{"compound": "wurtzite AlN", "space_group": "P6_3mc", "system": "Ge substitutional on Al paired with a Zn substitutional on Al (Ge_Al–Zn_Al), net charge 0 e", "method": "r2SCAN meta-GGA", "remark": "such values missed their lab check", "initial-state N 1s BE shift vs. pristine bulk (one atom, 3.4 Å from defect center) [eV]": -0.49}